At the DFT (LDA) level, MnHg3Se4 [P-43m] (+1% biaxial strain in the (111) plane) shows a ΔE vs. the undeformed cell of 1.301 meV/atom and an average of the two in-plane principal stresses (tension taken as positive) of 0.845 GPa. At the MACE-MPA-0+D3(BJ) (machine-learned potential) level, ZrPtS4 [#10] (under biaxial strain of +2% in the (100) plane, other dimensions fixed) shows a ΔE vs. the undeformed cell of 7.590 meV/atom and an average of the two in-plane principal stresses (tension taken as positive) of 2.862 GPa. At the GFN1-xTB (tight binding) level, Ga4AlBAs6 [#156] (ε_biax = -2% in the (11-20) plane) shows a ΔE vs. the undeformed cell of 6.860 meV/atom and an average of the two in-plane principal stresses (tension taken as positive) of -2.563 GPa. According to SevenNet-0 (machine-learned potential), NaFeF3 [#63] (uniaxially strained by -2% along [010]) has a ΔE vs. the undeformed cell of 0.891 meV/atom and a tension-positive uniaxial stress of -1.159 GPa. At the PET-MAD-S 1.6 (machine-learned potential) level, TaRh2 [Cmmm] (+1.5% biaxial strain in the (100) plane) shows a ΔE vs. the undeformed cell of 6.269 meV/atom and an average of the two in-plane principal stresses (tension taken as positive) of 4.517 GPa. At the MACE-MPA-0 (machine-learned potential) level, PbGeTe6 [#123] (ε_biax = +0.8% in the (110) plane) shows a ΔE vs. the undeformed cell of 0.824 meV/atom and an average of the two in-plane principal stresses (tension taken as positive) of 0.509 GPa. According to rVV10, V2Se3 [#12] (uniaxially strained by +1.6% along [010]) has a ΔE vs. the undeformed cell of 2.407 meV/atom and a tension-positive uniaxial stress of 2.357 GPa. According to DFT (PBEsol), Sn4Ge5Si5 [#160] (ε_biax = +2% in the (0001) plane) has a ΔE vs. the undeformed cell of 8.406 meV/atom and an average of the two in-plane principal stresses (tension taken as positive) of 2.682 GPa.